DFT results

- CaCoPt2Ga4 in R-3m: GGA-PBEsol density of states within about 0.2 eV of the Fermi level 0.494 states/eV per atom, spin polarisation near the Fermi level -17.21 %, largest spin moment on one atom 0.611 μB
- TaCo2 in Fd-3m: WC density of states within about 0.2 eV of the Fermi level 1.407 states/eV per atom, spin polarisation near the Fermi level -15.08 %, largest spin moment on one atom 0.290 μB
- NbRuIrCu in Pmmm: vdW-DF density of states within about 0.2 eV of the Fermi level 0.986 states/eV per atom, mean Fermi velocity 2.731 10⁵ m/s
- TaCo3Al2 in P4/mmm: DFT-LDA density of states within about 0.2 eV of the Fermi level 0.496 states/eV per atom
- ε-nickel nitride, -2% [11-20] uniaxial strain: r²SCAN density of states within about 0.2 eV of the Fermi level 0.563 states/eV per atom, energy relative to the unstrained cell 2.446 meV/atom, uniaxial stress, positive in tension -3.965 GPa
- Cd3Sn2Se2Te3 in C2/m, +0.75% biaxial strain in the (001) plane: GGA-PBEsol density of states within about 0.2 eV of the Fermi level 0.161 states/eV per atom, energy relative to the unstrained cell 0.698 meV/atom, mean in-plane stress, positive in tension 0.605 GPa
- TaPt2S4Te2 in C2/m, +3% biaxial strain in the (001) plane: GGA-PBEsol density of states within about 0.2 eV of the Fermi level 0.530 states/eV per atom, energy relative to the unstrained cell 15.62 meV/atom, mean in-plane stress, positive in tension 3.841 GPa
- Rh2RuAl4 in R3m, (0001) plane strained biaxially by +1%: HISS (remark: doubtful: the average over energy may be far from the value at the Fermi level itself, and can even change the other way) density of states within about 0.2 eV of the Fermi level 0.444 states/eV per atom
- ordered Mg0.8Zn0.2Te in R-3m: GGA-PBEsol density of states within about 0.2 eV of the Fermi level 0.187 states/eV per atom
- Zr6MoCu in Pmmm: r²SCAN density of states within about 0.2 eV of the Fermi level 1.028 states/eV per atom, shear modulus (Hill average) 42.40 GPa, Young's modulus (Hill average) 112.2 GPa, Poisson's ratio (Hill average) 0.324, longitudinal speed of sound in a polycrystal 4.775 km/s, transverse speed of sound in a polycrystal 2.439 km/s
- TiPd2Ag4 in C2/m: BLYP density of states within about 0.2 eV of the Fermi level 0.466 states/eV per atom
- ZrTa5Si4 in P4/m: r²SCAN density of states within about 0.2 eV of the Fermi level 0.480 states/eV per atom